Simulation summary

CuZnGaSe3 in Cm | r2SCAN | C11: 124 GPa | C12: 35.8 GPa | C13: 43.3 GPa | C22: 114 GPa | C23: 50.9 GPa | C33: 109 GPa
tetragonal BaPdPtSb₂ in I4/mmm, No. 139 | r2SCAN+rVV10 | Pd quadrupolar coupling magnitude: 26.0 MHz | highest pure quadrupole resonance frequency of palladium: 7.33 MHz
orthorhombic Ce₂RhN₃ in Immm, No. 71 | r2SCAN | ε″ (interband, 3 eV): 8.3 | ε″ (interband, 5 eV): 5.5
monoclinic Sr₂Pt₂In in C2/c, No. 15 | r2SCAN | bandwidth of hyperbolic dispersion: 0.00 eV | average interband contribution to Im(ε) in the 800–2500 nm range: 34